Simulation summary

Q: What does r2SCAN+rVV10 give for the etch step (*N)SiF3 + CH3F(g) → *N(CH3) + SiF4(g) (CH3F breaking the last Si-N back bond; once the site has reacted with 2 HF) on F/NH-terminated β-Si3N4(0001) (6.0 F/nm², 6.0 NH/nm²) (A_cell = 1.50 nm²)?
A: The length of the new N-C bond in the product is 1.48 Å.

Q: What does r2SCAN with semicore states give for an In atom (bonded to 6 O at 2.13 to 2.39 Å) in amorphous In-Ga-Zn oxide (In:Ga:Zn = 1:1:2) (defect-free, quenched sample 8) (remark: such values missed their lab check, which had only other elements; a learned potential made the glass)?
A: The quadrupole coupling C_Q of ¹¹⁵In is 139 MHz.

Task: estimate the RPBE ΔSCF on r2SCAN+rVV10 geometries result for a surface Co atom (bonded to 9 Co, and to Zn of the adsorbate; level with the adsorbate-free surface's top heavy atom; one of 3 alike) beside the adsorbed product of the step ZnEt* → Zn* + Et* (earlier: ZnEt2 dissociates at its bond to Et) on adsorbate-free Co(0001) (at a coverage of 1.19/nm²) (remark: its lab check passed, but had no case like this; the product may have lower forms; about the mean of a spin-split line).
Answer: core-level Co 2p3/2 binding-energy shift (relative to the substrate's own line) -0.15 eV

Q: What does RPBE on r2SCAN geometries give for Bi diffusing by the vacancy mechanism in niobium disilicide (P6_222) (at a Si lattice site with a paired Si vacancy, rich limits bounded by the pure elements or by spontaneously forming vacancies, no competing compounds included) (remark: the same calculation in r2SCAN missed its lab check; diffusion in real samples may be far faster)?
A: The activation energy of diffusion with equilibrium vacancies (Nb-rich) is 1.88 eV and the activation energy of diffusion with equilibrium vacancies (Si-rich) is 2.67 eV.

Task: estimate the harmonic transition-state theory on optB88-vdW//rev-vdW-DF2 result for the elementary step CH3NC(CH3)O* + * → CH3CNCH3* + O* on Cu(111) (remark: the same calculation in rev-vdW-DF2 missed its lab check on barriers).
Answer: log10 of the forward rate constant in s⁻¹ (200 °C) -6.5, log10 of the forward rate constant in s⁻¹ (300 °C) -3.2, log10 of the forward rate constant in s⁻¹ (400 °C) -0.9 and log10 of the backward rate constant in s⁻¹ (300 °C, per site at unit coverages) 7.6

Task: estimate the HISS result for a Ge dangling bond (backed by three Ge) near the interface of GeO2 on Ge(001) (1.5 Å into the Ge from interface 2, total charge 0, reaction: Ge• + H2O → Ge-OH + H) (remark: one path at one site in one model; the end is hardly a minimum; not checked against measurements).
Answer: reaction energy (final less initial state) 1.62 eV

Task: estimate the rev-vdW-DF2 result for CH3OH* → CH3* + OH* on Ru(10-15) precovered with 8.9 O atoms/nm² (slab cell with a surface area of 1.35 nm²) (remark: not checked against measurements; the layer rearranges into a higher form than its reference, and a lower one may exist; the search may have missed a lower arrangement of the layer).
Answer: reaction energy (each species adsorbed separately) 0.06 eV

Q: What does hybrid DFT (HSE06) give for Ge replacing Al paired with Y replacing Al in w-aluminium nitride (charge 0, spin 1/2, about C1 symmetry, nucleus: N with 2 Al at 1.83 to 1.84 Å, 1 Ge at 1.91 Å and 1 Y at 2.19 Å, 1.91 Å from the atom with the most spin) (remark: this charge is never the stable one; the sign means little, as η is near 1)?
A: The quadrupole coupling eQVzz/h of ¹⁴N is -2.07 MHz and the field-gradient asymmetry η is 0.91.